Calculated properties

Compound  Case  Functional  Remark  ¹⁷O Fermi contact term [MHz]  Anisotropic ¹⁷O hyperfine coupling constant b (A∥ = a + 2b) [MHz]  Quadrupolar coupling constant χ of oxygen-17 [MHz]  Asymmetry parameter η  Site spin magnetisation (Voronoi-cell integration) [electrons]  s contribution to the site's PAW-sphere spin magnetisation [electrons]
monoclinic hafnium oxide  lithium interstitial defect complexed with a silicon atom occupying a hafnium lattice site, charge 0, spin 1/2, about C1 symmetry, nucleus: O with 1 Si at 1.64 Å and 2 Hf at 2.10 to 2.19 Å, 1.64 Å from the atom with the most spin  HSE06  this charge is never the stable one  -55.8  -9.15  -3.08  0.74  0.054  0.006